r²SCAN predicts that monoclinic rubidium thallium fluoride (RbTl2F8) [C2/m, no. 12] has an electron mass (at 2° from c) of 0.93 m_e, an electron mass (at 2° from the normal to the bc plane) of 11 m_e and an electron mass (along b) of 12 m_e.